Calculated properties

When monoclinic CsTi24O6N21 (#12) is calculated with r²SCAN, the volume per atom is 10.9 Å³ per atom.